Simulation summary

## Tutton salt K2Co(SeO4)2·6H2O
r²SCAN+U shifted to the HSE06 gap results
direct absorption onset at α = 1 μm⁻¹: 6.10 eV
theoretical E_onset − Eg: 1.44 eV
direct absorption onset at α = 10 μm⁻¹: 6.94 eV
coefficient of direct absorption for 589 nm light: 0.00 per μm
photovoltaic efficiency limit of a 0.5 μm film from direct optical transitions: 0.0 %

## TiRhGa2 (space group Cmcm)
r2SCAN results
400–700 nm absorption cross section per volume of a sphere in water in the small-particle limit: 13 μm²/μm³
700–1350 nm absorption cross section per volume of a sphere in water in the small-particle limit: 5.1 μm²/μm³

## CaLaPd5Ga2 (space group P4/mmm)
r2SCAN results
reflectance (λ = 450 nm): 52 %
reflectance (λ = 550 nm): 56 %
reflectance (λ = 633 nm): 50 %
reflectance (λ = 650 nm): 49 %

## TiNb3Ir4 (space group P4/mmm)
r2SCAN results
formation energy from the elements: -0.69 eV per atom